When the (110) surface of Nb5S2 (I4/mmm) (7.1 Å film) is calculated with GGA-PBEsol, the E_vac − E_F is 4.2 eV.